NaCuC2 (space group P4/mmm), -0.5% uniaxial strain along [100] | DFT-PBEsol | lowest optical-branch frequency at the BZ center (negative for an imaginary mode): 93.59 cm^-1
MgTiCu4 (space group F-43m) | DFT-PBEsol | lowest optical-branch frequency at the BZ center (negative for an imaginary mode): 99.32 cm^-1
C5P4 (space group R3c), at 1.5 GPa | HSE06+D3(BJ) | lowest optical-branch frequency at the BZ center (negative for an imaginary mode): 43.74 cm^-1
MgHfPd2 (space group Fm-3m), +2% biaxial strain in the (111) plane | DFT-r2SCAN | lowest optical-branch frequency at the BZ center (negative for an imaginary mode): 86.91 cm^-1
Y2RhSi2 (space group P4/mbm) | PET-OMAD-S (machine-learned potential) | lowest optical-branch frequency at the BZ center (negative for an imaginary mode): 46.88 cm^-1
IrRhCu2 (space group P4mm) | DFT-HSE06 | lowest optical-branch frequency at the BZ center (negative for an imaginary mode): 115.8 cm^-1
ordered Sr0.5Ca0.5AuSn (space group P-3m1) | SevenNet-0 (machine-learned potential) | lowest optical-branch frequency at the BZ center (negative for an imaginary mode): 24.90 cm^-1
Cs2AuCdI (space group P4/nmm) | PET-OMat-S (machine-learned potential) | lowest optical-branch frequency at the BZ center (negative for an imaginary mode): 15.63 cm^-1